Computed values

Y₁₂Co₆Ag(110) [Im3̄, no. 204] by DFT-r2SCAN → adsorption energy of whole CH4 in r2SCAN -0.23 eV
InSbTe₄ [C2/m, no. 12] by DFT-HSE06 → calculated band gap 0.00 eV
CaMg₅O₆ [C2/m, no. 12] by DFT-HSE06 → calculated band gap 6.21 eV
LaPdSb2 [P4/nmm], (112) surface by r²SCAN+rVV10 → surface energy 1.00 J/m2